Calculated properties

bare Cu(111) surface, reaction Hf(NMe2)4 → Hf(NMe2)3* + NMe2* (Hf(NMe2)4 = tetrakis(dimethylamido)hafnium) at a full inhibitor layer of hexanethiol (bound by HexSH → C6H13S* + ½ H2; 6.1 per nm²), surface cell area 1.48 nm², p = 10 Pa by transition-state theory on rev-vdW-DF2//r2SCAN+rVV10 (remark: not checked against measurements; a surface atom is drawn up, over an unknown barrier; from a constrained structure, not a true saddle; its electronic state is in doubt; the final products' energy is unknown; with estimated vibrations) → log10 of the net rate per site in s⁻¹ at 150 °C, ignoring competing reactions -46.0, log10 of the net rate per site in s⁻¹ at 250 °C, ignoring competing reactions -38.3, log10 of the net rate per site in s⁻¹ at 350 °C, ignoring competing reactions -33.0
aqueous-phase reaction between H2O and Si(OH)3(NHSiH3) forming SiH3(NH2) and Si(OH)4, undissociated solutes at 1 mol L⁻¹ in pure water, no explicit solvent molecules by ωB97M-V/C-PCM//B3LYP-D4 (remark: checked against only a few measurements) → reaction free energy at 25 °C -41.5 kJ/mol
the Ni adatom on Al/Ni-terminated D513 Ni2Al3(01-11), ideal cut, lowest-energy termination by r2SCAN (remark: not checked against measurements; a lower form of the defect may exist; uses lower magnetic states in which it wasn't relaxed; this ideal face wouldn't be stable in equilibrium) → effective formation energy (stoichiometric bulk reference, 300 °C) 1.34 eV
gallium zinc oxide (amorphous, 1 Ga per 1 Zn), O atom (bonded to 2 Ga and 1 Zn; 3.18 Å from the defect) at an O vacancy holding one H (charge +1; as H on metal; the missing O was bonded to 3 Ga; nearest metals Ga at 1.7 Å, Ga at 2.0 Å, Ga at 2.7 Å, Zn at 3.2 Å and Zn at 3.2 Å) by r2SCAN (remark: not checked against measurements; a learned potential made the glass; without the cell's charged background, about 0.2 eV higher per unit of positive charge; with the core hole its sign may differ) → initial-state contribution to the O 1s binding energy shift from the average over O atoms in the defect-free film -0.44 eV, initial-state oxygen 1s core-electron binding energy minus that of the same atom without the defect -0.07 eV
acid hydrolysis of the Si–N bond in the silicon nitride cluster model Si(NH2)2F-NHSiH3 by H3O⁺ in aqueous solution, 4 extra explicit H2O, [etchant] = 1 M, associative pathway by ωB97M-V/SMD//B3LYP-D4 (remark: this method missed its lab check; a structure keeps a stray imaginary mode) → Gibbs free energy change from the separated reactants to the second intermediate, an adduct, at 25 °C -22.6 kJ/mol
monoclinic HfO2 (P21/c), vacancy–vacancy defect pair (VO–VO), charge -1, spin 1/2, on the O site with 4 Hf at a mean 2.20 Å and the O site with 4 Hf at a mean 2.20 Å, about Ci symmetry, nucleus: Hf with 7 O at 2.02 to 2.25 Å, 3.91 Å from the atom with the most spin, mean of 2 alike by DD-PBE0 on HSE06 geometries (remark: hardly checked against measurements for such a metal; the orbital term is left out, and may be large; the isotropic part lacks core polarization) → Hf-177 isotropic HFCC 3.86 MHz, ¹⁷⁷Hf dipolar HFC A_dip (A∥ = A_iso + 2A_dip) 0.14 MHz
reaction Ti(CH3CH(CH3)O)4(NH2)* → Ti(CH3CH(CH3)O)4(NH)* + H* on N/Ti-terminated TiN(100) by harmonic transition-state theory on r2SCAN+rVV10//rev-vdW-DF2 (remark: the same calculation in rev-vdW-DF2 missed its lab check on barriers) → log10 k_f(200 °C) in s⁻¹ -0.2, log10 k_f(300 °C) in s⁻¹ 2.2, log10 k_f(400 °C) in s⁻¹ 3.9, log10 k_b (s⁻¹ per site, unit coverages) at 300 °C 7.1
a-SiO2 with an OH site density of 4.1 sites/nm², inhibitor layer of 1,2,4-triazole (bound by triazole + OH* → C2H2N3* + H2O), 1.45 nm² supercell by optB88-vdW//r2SCAN+rVV10 (remark: r2SCAN+rVV10 missed its lab check on layers' densities and losses; one patch of a glass that a learned potential made; the full layer is unfavourable at 200 °C and 100 Pa; the slab has a lower form; this layer may not form) → saturation coverage θ_sat (filled until no sites remain or further molecules gain over 0.7 eV less than the first) 3.4 molecules per nm²
Al–I bond cleavage in Al(CH3CH(CH3)O)I* to give Al(CH3CH(CH3)O)* and I* on Al-terminated Al3Ti(110) by harmonic transition-state theory on optB88-vdW//rev-vdW-DF2 (remark: the same calculation in rev-vdW-DF2 missed its lab check on barriers) → log10 k_f(200 °C) in s⁻¹ 5.7, log10 k_f(300 °C) in s⁻¹ 7.0, log10 k_f(400 °C) in s⁻¹ 7.9, log10 k_b (s⁻¹ per site, unit coverages) at 300 °C 12.8
dissociative electron ionisation of an isolated MoCl(CO)4 molecule into MoCl(CO)3⁺, neutral CO and 2 outgoing electrons by r2SCAN-D4//ωB97X-D3(BJ) (remark: not checked against measurements) → thermodynamic threshold (T = 0 K) 9.69 eV
w-Al0.83Sc0.17N:Y with Y at 4.17% of cation sites, zero external stress, random alloy modelled by one Al38Sc8Y2N48 SQS by r2SCAN → longitudinal bulk acoustic wave velocity along the c axis, open circuit 9.52 km/s
Co(0001) at a terrace loading of 1.2 Br/nm², etch step *CoBr + *Br → CoBr2(g) (the Co is an adatom, and takes Br from the terrace), 0.84 nm² surface cell by r2SCAN+rVV10 (remark: not checked against measurements; a higher saddle may lie on the way; the saddle may be that of another motion) → activation barrier 0.17 eV, E_TS − E_products(ads) 0.16 eV
InGaZnO4 quenched into the amorphous state at 3 K ps⁻¹, Zn atom (neighbours O at 1.97, 2.01, 2.04 and 2.09 Å; H at 1.81 Å; nearest metal Ga at 2.97 Å; 1.81 Å from the defect) at interstitial H (charge -1; as H on metal; nearest metals Zn at 1.8 Å, Zn at 2.0 Å, Ga at 2.0 Å, Ga at 2.8 Å and Zn at 3.1 Å) by r2SCAN ΔSCF (remark: not checked against measurements; a learned potential made the glass; usually not the lowest form at this charge; without the cell's charged background, about 0.2 eV higher per unit of positive charge) → XPS chemical shift ΔE_b of the Zn 2p level relative to its mean in the defect-free film -0.55 eV
gaseous TaOI2, name: diiodooxotantalum by ωB97X-D3(BJ) → zero-point energy 0.110 eV
V_O–2H complex near the a-Al2O3/bixbyite In2O3(001) interface, at a depth of 1.2 Å in amorphous Al2O3 from interface 1 by TASK (remark: one site in one model; shallow levels aren't counted; the passivant doesn't stay bonded at the defect; includes a wider rearrangement of the stack; its depth differs with its charge) → equilibrium charge state (E_F at the VBM of bixbyite-phase In2O3) 4 e, thermodynamically stable charge state q at E_F = E_c of bixbyite In2O3 2 e
Sn dopant on the Ti sublattice at the (100)-plane 180° domain wall in tetragonal BaTiO3, a and b constrained to SrTiO3 substrate values, total defect charge q = 0, defect at x, y, z = (0.5, 0.5, 0.5) in the non-polar parent phase cell, one per 65 Å² of wall area by r2SCAN+rVV10 (remark: not checked against measurements; the defect partly reverses its neighbours) → binding energy between defect and domain wall, E_b > 0 for attraction 0.033 eV, absolute difference in defect energy between the two domains 0.000 eV
a-InGaZnO (In:Ga:Zn = 2:1:1), In atom (bonded to 5 O and 1 H; to 5 O without the defect; 1.95 Å from the defect) at an O vacancy holding one H (charge -1; as H on metal; the missing O was bonded to 1 In and 2 Ga; nearest metals Ga at 1.9 Å, In at 2.0 Å, Ga at 2.7 Å, Zn at 3.1 Å and Zn at 3.3 Å) by r2SCAN (remark: such values missed their lab check, which had only other elements; a learned potential made the glass; it may ionize in a larger cell; metals trap two of the electrons, and in HSE06 such forms are almost never as stable as charge +1) → C_Q(¹¹⁵In) 154 MHz, quadrupole asymmetry parameter η 0.61
rutile TiO2 with 1 Zr for Ti in 8 formula units, (110) film at -2% biaxial strain, space group Imm2, the ideal rutile cell's axes a ≤ b, single domain at 0 K and fixed strain by LDA (remark: the same calculation in r2SCAN+rVV10 missed its lab check; for one orientation of the dopants; the field probably drives it into or near another form; the cell is polar, so this may be a frozen ferroelectric's response; r2SCAN+rVV10 missed a lab check of how strain shifts anatase's soft mode; undoped rutile TiO2 comes out much too soft) → induced OOP polarization at 1 MV/cm (dielectrically softer sense) 20.36 μC cm⁻², stored energy density at an out-of-plane field of 1 MV/cm in the softer direction 14.40 J/cm³
pristine GaN(10-10), ordered monolayer of the thiol C18H38S (R-SH → RS* + H*, R = octadecyl, H* on a surface anion) by rev-vdW-DF2 (remark: this kind of calculation missed its lab check) → packing density with the lowest energy per molecule among 2.43, 3.04 and 4.06 4.06 molecules/nm²
charge-compensated La/Gd co-doped polar orthorhombic HfO2 (Pca2_1) with La on 6.25% and Gd on 6.25% of cation sites and vacancies on 3.12% of O sites, zero external stress, random alloy modelled by one Hf28La2Gd2O62 SQS by r2SCAN+rVV10 → mass density ρ 9.965 g/cm^3, effective polar phonon frequency 280 cm^-1
O interstitial in 1:3:6 (In:Ga:Zn) amorphous In-Ga-Zn oxide, q = -1, d(O–Ga) = 1.88 Å, d(O–Zn) = 2.00, 2.00 Å by r2SCAN (remark: a learned potential made the glass; a lower form of another sort isn't counted) → net charge on that O (Bader partitioning) -1.08 e
elementary reaction chain-C6* → CCCC* + C2* on Al3Sc(111) (Al/Sc termination), chain-C6: a chain of bare carbon atoms by rev-vdW-DF2 → length of the breaking C-C bond at the TS 2.04 Å, abs(ν_imag) at the TS, rigid slab 298 cm^-1, E_ZPE(TS) − E_ZPE(IS) -0.06 eV
MoO2Cl2 on the diamond (100) (2×1) reconstructed surface with each dimer atom capped by one H, coverage 0.99 × 10¹⁴ cm⁻², molecular state by RPBE-D3//r2SCAN+rVV10 (remark: not checked against measurements) → E_slab+ads − E_slab − E_ads,free -0.38 eV
a single Mo adatom on Hf(0001) by PBEsol (remark: the same calculation in r2SCAN+rVV10 missed its lab check on barriers; functionals disagree on its spin) → minimum activation energy for surface diffusion by hopping 0.288 eV
an isolated pair of neutral Tc and Sb atoms, lowest electronic state found, relative to the separate atoms by scalar-relativistic PBE0 (remark: not checked against measurements) → interaction energy ΔE_int at 0.8 Å 612.3 eV, interaction energy ΔE_int at 0.9 Å 383.6 eV, interaction energy ΔE_int at 1 Å 249.3 eV, interaction energy ΔE_int at 1.1 Å 164.4 eV, interaction energy ΔE_int at 1.2 Å 108.8 eV, interaction energy ΔE_int at 1.3 Å 71.77 eV
hydroxylated α-Al2O3(0001) slab bearing 15.3 bridging OH per square nanometer of surface, band of the bend of OH bonded to two Al (the 3rd highest in wavenumber of 3 such; 2 modes per cell) at the reacting site before the step O-H* + MoF6 → O-MoF5* + HF, cell area 1.4 nm² by PBEsol (remark: not checked against measurements; less sure, as it couples to atoms that were held; rough, from few k-points) → infrared band strength per cell, summed over the two in-plane axes 1200 km/mol
gaseous Ir(OMe), name: methoxoiridium by ωB97M-V//ωB97X-D3(BJ) → ground-state multiplicity 3
cleavage of hydrogen from surface-bound CH3CH(CH3)NH, with CH3CH(CH3)N and H both staying adsorbed, on NiSi2(111) terminated by silicon by rev-vdW-DF2 (remark: this method missed its lab check) → E_a from the adsorbed reactant 1.67 eV
gas-phase oxidative addition Mo(CH2CHCH2)Cp(CO) + Si2H6 → Mo(CH2CHCH2)(SiH3)2Cp(CO) by PW6B95-D3(BJ)//ωB97X-D3(BJ) (remark: the same calculation in ωB97M-V missed its lab check on transition metals' reaction enthalpies) → enthalpy change from reactants to products at 298 K -161.6 kJ/mol
a-Si3N4 with an areal density of 4.3 per nm² for NH2 and 4.3 per nm² for NH, reaction W(CO)6 → WC6O6* (in which the surface's Si-N bond parts), 1.16 nm² supercell by HSE06-D3(BJ)//r2SCAN+rVV10 (remark: not checked against measurements; its edge-sharing tetrahedra may be unusually reactive; one patch of a glass that a learned potential made; the slab has a lower form) → ΔE_rxn (separated reactants → adsorbed products) -1.21 eV
Pt interstitial in a-Ti37Al27C36, largest interstitial voids as initial sites, relaxed, arithmetic mean over sites by r2SCAN (remark: not checked against measurements; a learned potential made the glass) → solution energy with respect to elemental bulk Pt -1.56 eV
H2(a) + Cl(a) → HCl(a) + H(a) on W(110) by optB88-vdW//rev-vdW-DF2 (remark: not checked against measurements) → surface reaction energy ΔE, each adsorbate in its own cell 1.32 eV